DFT results

- Cu2NiAg (No. 216): EAM (force field) volume 14 A^3/atom
- SiGe5N8 (No. 6), uniaxial [001] strain of -0.75%: HSE06@PBE theoretical band gap 4.1 eV